[DFT (PBE)] hexagonal CrNd3BeS7 (space group P6_3, no. 173): cell volume per atom = 21 Å³ per atom